DFT results

When the (11-20) surface of SrHOCl (P63mc) (t_film = 8.2 Å) is calculated with AM05 (remark: doubtful: it includes the strain energy of another functional's geometry), the surface energy γ is 0.48 J m-2.

When Ge_Si in AlFe6Si (P4/mmm) (1 out of 4) is calculated with PET-OMat-S (machine-learned potential), the substitution energy is 0.66 eV.

We ran PBEsol on I substituting for Te in Cu4MnTe4 (I-42m) (1 in 16) and found that its a-axis lattice constant is 5.851 Å, its unit-cell edge length c is 11.85 Å, its avg. dopant–NN distance (5 neighbors) is 2.688 Å and its relative change in volume per atom is 0.790 %.

We ran PET-MAD-S 1.6 (machine-learned potential) on v_Rh× (site 1 of 2) in PtRh2 (Pnma) (24-site supercell, μ_Rh at the Rh-rich limit) and found that its defect formation energy is 1.56 eV.